- trigonal GeC (germanium carbide) (space group P3m1, #156): revTPSS calculated Eg (direct) 3.180 eV